| Formula | Symmetry | Case | Method | Remark | Result |
|---|---|---|---|---|---|
| Mg3CdTe4 | P-43m | Cr on Cd's site, an ordered alloy | r2SCAN+rVV10 | - | no. of unpaired e⁻ (charge +1) 3; no. of unpaired e⁻ (charge 0) 4; no. of unpaired e⁻ (charge -1) 5; on-site magnetic moment of Cr in the +1 charge state, integrated over the PAW sphere 3.07 μ_B; on-site magnetic moment of Cr in the 0 charge state, integrated over the PAW sphere 3.42 μ_B; on-site magnetic moment of Cr in the -1 charge state, integrated over the PAW sphere 3.78 μ_B |
| YAG (Y3Al5O12) | - | beryllium atom occupying an yttrium lattice site (Be(Y)) | r2SCAN | - | no. of unpaired e⁻ (charge +1) 0.0; no. of unpaired e⁻ (charge 0) 1; no. of unpaired e⁻ (charge -1) 0.0 |
| α-Ga2O3 | R-3c | Se on O's site | r2SCAN | - | no. of unpaired e⁻ (charge +6) 0.0; no. of unpaired e⁻ (charge +5) 1; no. of unpaired e⁻ (charge +4) 0.0; no. of unpaired e⁻ (charge 0) 0.0; on-site magnetic moment of Se in the +5 charge state, integrated over the PAW sphere 0.41 μ_B |
| GaAl3P4 | P-43m | Cr on Ga's site, an ordered alloy | r2SCAN | - | no. of unpaired e⁻ (charge +1) 2; no. of unpaired e⁻ (charge 0) 3; no. of unpaired e⁻ (charge -1) 4; no. of unpaired e⁻ (charge -2) 5; on-site magnetic moment of Cr in the +1 charge state, integrated over the PAW sphere 2.28 μ_B; on-site magnetic moment of Cr in the 0 charge state, integrated over the PAW sphere 2.76 μ_B |
| CaF2 | Fm-3m | interstitial K | r2SCAN | a lower state may be missing | no. of unpaired e⁻ (charge +1) 0.0; no. of unpaired e⁻ (charge 0) 1 |
| orthorhombic Sb2Se3 | Pnma | interstitial W | r2SCAN+rVV10 | the spin is unsure; a lower state may be missing; the guest may have taken a host atom's site | no. of unpaired e⁻ (charge +2) 2; on-site magnetic moment of W in the +2 charge state, integrated over the PAW sphere 1.51 μ_B |
| rhombohedral Bi2Se3 | - | rhenium atom occupying a bismuth lattice site (Re(Bi)) | r2SCAN+rVV10 | the spin is unsure | no. of unpaired e⁻ (charge +2) 2; no. of unpaired e⁻ (charge +1) 3; on-site magnetic moment of Re in the +2 charge state, integrated over the PAW sphere 1.73 μ_B; on-site magnetic moment of Re in the +1 charge state, integrated over the PAW sphere 2.25 μ_B |
| luzonite Ga0.75Al0.25As | P-43m | ruthenium in an interstitial position (Ru(i)), an ordered alloy | r2SCAN | the spin is unsure; a lower state may be missing | no. of unpaired e⁻ (charge +2) 0.0; no. of unpaired e⁻ (charge +1) 1; no. of unpaired e⁻ (charge 0) 2; on-site magnetic moment of Ru in the +1 charge state, integrated over the PAW sphere 0.78 μ_B; on-site magnetic moment of Ru in the 0 charge state, integrated over the PAW sphere 1.50 μ_B |
| cristobalite-like GeSe2 | I-42d | Pt on Ge's site | r2SCAN+rVV10 | the spin is unsure; a lower state may be missing | no. of unpaired e⁻ (charge +1) 1; on-site magnetic moment of Pt in the +1 charge state, integrated over the PAW sphere 0.19 μ_B |
| cubic Y2O3 | - | manganese in an interstitial position (Mn(i)) | r2SCAN | a lower state may be missing | no. of unpaired e⁻ (charge +4) 3; no. of unpaired e⁻ (charge +3) 4; no. of unpaired e⁻ (charge +2) 5; no. of unpaired e⁻ (charge +1) 4; no. of unpaired e⁻ (charge 0) 3; no. of unpaired e⁻ (charge -1) 2 |
| FeSi-type RuSi | - | argon in an interstitial position (Ar(i)) | r2SCAN | the spin is unsure; a lower state may be missing | no. of unpaired e⁻ (charge +2) 0.0; no. of unpaired e⁻ (charge +1) 1; on-site magnetic moment of Ar in the +1 charge state, integrated over the PAW sphere 0.00 μ_B |
| zircon-type HfSiO4 | - | silver atom occupying a silicon lattice site (Ag(Si)) | r2SCAN | the spin is unsure | no. of unpaired e⁻ (charge +1) 0.0; no. of unpaired e⁻ (charge 0) 1; no. of unpaired e⁻ (charge -1) 0.0; no. of unpaired e⁻ (charge -2) 1; no. of unpaired e⁻ (charge -3) 0.0; on-site magnetic moment of Ag in the 0 charge state, integrated over the PAW sphere 0.20 μ_B |